- Ru3Ag2Co3 [P3m1], in the unit cell of Co3Ag2Cu3: HSE12s electronic DOS in a window of about ±0.2 eV centered on the Fermi energy 0.432 states/eV per atom, spin polarization near E_F -31.55 %, highest spin moment of any atom 2.530 μ_B
- AlSiO3 [P-31m]: PBEsol electron effective mass 1.19 mₑ